Simulation summary

Q: What does PBE give for chalcopyrite AgGaSe2 in No. 122?
A: The E_form is -0.5 eV atom⁻¹.
In the lab, AgGaSe2 (I-42d) shows a formation enthalpy of -239.4 kJ/mol, or -0.6203 eV/atom (298 K, EMF).